Computed values

formula	space group	method	result
VBiCa2O6	Cmc21	HSEsol	theoretical smallest direct gap 4.24 eV; theoretical band-gap energy (incl. SOC) 4.03 eV; crystal density 5.05 g/cm³; energy above the lowest-energy combination of other phases -41 meV atom⁻¹
MgAs4	P41212	HSE06	theoretical smallest direct gap 1.48 eV
GaZnLiSi3S3	C2/m	HSE06	theoretical smallest direct gap 1.36 eV
protactinium(V) fluoride	Cmcm	HSE06	theoretical smallest direct gap 5.87 eV; theoretical band-gap energy (incl. SOC) 5.64 eV